rev-vdW-DF2 run on Ti(N(CH3)2)2Cp adsorbed on Si/Ti-terminated C54-TiSi2(131) (axes a < b < c) finished: shortest Ti–Si bond length between adsorbate and surface = 2.68 Å, d_min(Ti_ads-Ti_surf) = 3.19 Å, shortest N–Ti bond length between adsorbate and surface = 2.08 Å, shortest C–Ti bond length between adsorbate and surface = 2.48 Å, shortest H–Ti bond length between adsorbate and surface = 2.14 Å, maximum Ti-N bond length within the adsorbate = 2.30 Å